Computed values

1. tetragonal Ti2Ru4SnGe (P4/mmm, No. 123): RPA@r²SCAN energy of mixing from TiRu2Ge and TiRu2Sn in the Fm-3m structure 11.73 meV/atom